Calculated properties

Q: What does r2SCAN+rVV10 give for the ligand transfer F* + AlCl(CH3)2 → CH3* + AlFCl(CH3), which hands CH3 to a top Al atom (originally bonded to 6 F; already with 1 CH3 in place of as many F) on α-AlF3(01-12) at its sixfold-coordinated site (surface area of 1.92 nm² per cell) (remark: the product has a lower form)?
A: The d(C–Al) of the new bond in the product is 1.95 Å.